Calculations on a Hf atom (bonded to 4 I, and to 2 O of the surface) of intact adsorbed HfI4 on pristine (-111) facet of m-HfO2 (coverage 0.76 per nm²) with r²SCAN on r²SCAN+rVV10 geometries yield a net Bader charge of the hafnium atom in the ground state of 2.26 e, a Bader charge of Hf with the core hole (hole charge included) of 2.12 e and an adsorbate Bader electron gain in the core-hole state (overstates charge transfer) of 0.38.